Calculated properties

Task: estimate the AM05 result for Ba$_{2}$GeBi$_{5}$ (space group #107).
Answer: D(E) averaged from about 0.4 eV below to about 0.4 eV above E$_{F}$ 0.497 states/eV per atom

Task: estimate the r²SCAN+SOC result for a neutral zinc vacancy (4-fold site) in CaPd$_{2}$Zn$_{2}$ (space group #139) (cell size N$_{atoms}$ = 30).
Answer: D(E) averaged from about 0.4 eV below to about 0.4 eV above E$_{F}$ 0.306 states/eV per atom

Task: estimate the r²SCAN result for a neutral platinum-on-aluminum antisite (4-fold site) in CaPtPdAl$_{2}$ (space group #129) (cell size N$_{atoms}$ = 30).
Answer: D(E) averaged from about 0.4 eV below to about 0.4 eV above E$_{F}$ 0.424 states/eV per atom

Q: What does DFT-LDA give for a tantalum substitutional on niobium in Sr$_{3}$Nb$_{4}$O$_{12}$ (space group #204) (1/8 substitution)?
A: The D(E) averaged from about 0.4 eV below to about 0.4 eV above E$_{F}$ is 0.173 states/eV per atom.

Q: What does HSE give for Ti$_{3}$GaN$_{2}$ (space group #194)?
A: The D(E) averaged from about 0.4 eV below to about 0.4 eV above E$_{F}$ is 0.389 states/eV per atom.

Task: estimate the r²SCAN+rVV10 result for a neutral platinum-on-aluminum antisite in PtPd$_{2}$Al (space group #69) (cell size N$_{atoms}$ = 32).
Answer: D(E) averaged from about 0.4 eV below to about 0.4 eV above E$_{F}$ 0.693 states/eV per atom

Q: What does TM give for a neutral cesium vacancy in CsCu$_{4}$Se$_{3}$ (space group #123) (cell size N$_{atoms}$ = 32)?
A: The D(E) averaged from about 0.4 eV below to about 0.4 eV above E$_{F}$ is 0.561 states/eV per atom.

Task: estimate the DFT-LDA result for Ta$_{4}$Cr$_{3}$ (space group #191).
Answer: D(E) averaged from about 0.4 eV below to about 0.4 eV above E$_{F}$ 0.879 states/eV per atom

Q: What does GGA-PBEsol give for a platinum substitutional on rhodium (site 1 of 2) in Ti$_{6}$Rh$_{7}$Al$_{16}$ (space group #225) (1/7 substitution)?
A: The D(E) averaged from about 0.4 eV below to about 0.4 eV above E$_{F}$ is 0.493 states/eV per atom.

Q: What does r²SCAN+rVV10 give for a neutral palladium-on-indium antisite in MnPd$_{6}$In (space group #123) (cell size N$_{atoms}$ = 32)?
A: The D(E) averaged from about 0.4 eV below to about 0.4 eV above E$_{F}$ is 0.805 states/eV per atom, the spin polarization P close to the Fermi level is -13.19 %, the total magnetic moment per cell is 20.58 μB and the maximum atom-resolved spin moment is 4.249 μB.

Task: estimate the r²SCAN result for Al substituting for Co in Cr2Co (space group I4/mmm) (1 in 9).
Answer: D(E) averaged from about 0.4 eV below to about 0.4 eV above E$_{F}$ 0.835 states/eV per atom

Task: estimate the r²SCAN+SOC result for an aluminum substitutional on magnesium in MgLaNi$_{2}$P$_{2}$ (space group #164) (1/4 substitution).
Answer: D(E) averaged from about 0.4 eV below to about 0.4 eV above E$_{F}$ 0.393 states/eV per atom